DFT results

Mg at the coincidence interface of Rh(111) with β-Si3N4(0001), most stable site, one solute atom per 1.56 nm², matched at 25:3 surface cells, rotated by 30°, Si3N4 strained by 2% and 2%
functional: r²SCAN
remark: an idealized interface, with no sites tried inside the Si3N4
nearest N neighbour distance from the Mg solute: 2.17 Å
nearest Si neighbour distance from the Mg solute: 2.76 Å
nearest Rh neighbour distance from the Mg solute: 2.77 Å
Bader charge on the Mg solute atom: 1.72 e
μ_Hirshfeld(Mg solute): 0.00 μ_B
Voronoi volume of the Mg solute: 14.0 Å³